Calculations on Sc2AlIn in Fm-3m with SevenNet-0 (machine-learned potential) yield an E_f of -0.48 eV/atom.

Calculations on ZrPS in P4/nmm with MACE-MPA-0 (machine-learned potential) yield an E_f of -1.25 eV/atom.

With DFT (LDA), we obtain for VB in I41/amd (remark: doubtful: it includes the strain energy of another functional's geometry) an E_f of -0.89 eV/atom. Experiment gives VB (Cmcm) a formation enthalpy of -138.49 kJ/mol (298 K).

Calculations on CuHg2AlSe4 in I-4 with r2SCAN+D3(BJ)-ATM yield an E_f of -0.50 eV/atom.

With AM05, we obtain for lanthanum fluorosulfide (LaSF) in P63/mmc an E_f of -3.13 eV/atom.

With MACE-MPA-0 (machine-learned potential), we obtain for Ga2AlIn2Sb5 in R3m an E_f of -0.13 eV/atom.

Calculations on Nb2V2CN3 in Pm with DFT-HSE06 (remark: doubtful: it includes the strain energy of another functional's geometry) yield an E_f of -0.92 eV/atom.

Calculations on BaSrMg4In2Ga2 in Amm2 with r2SCAN+SOC yield an E_f of -0.39 eV/atom.

Calculations on LaTeO3F in P-1 with r2SCAN+D4 (remark: doubtful: it includes the strain energy of another functional's geometry) yield an E_f of -2.66 eV/atom.

With DFT-PBEsol, we obtain for Ti2VRh in P4/mmm an E_f of -0.45 eV/atom.

Calculations on AuZn2AlTe4 in I-42m with PET-OMat-S (machine-learned potential) yield an E_f of -0.39 eV/atom.

Calculations on NiCuGa2 in I-4m2 with DFT-r2SCAN yield an E_f of -0.17 eV/atom.

With DFT-r2SCAN, we obtain for LaPd2Al3 in P6/mmm an E_f of -0.89 eV/atom.

Calculations on ZrNbCr4 in F-43m with RPA@r2SCAN yield an E_f of -0.08 eV/atom.

Calculations on In3AsSb2 in Pmm2 with DFT-PBEsol yield an E_f of -0.10 eV/atom.

Calculations on Sc2In2AlN5 in R-3m with revTPSS (remark: doubtful: it includes the strain energy of another functional's geometry) yield an E_f of -0.91 eV/atom.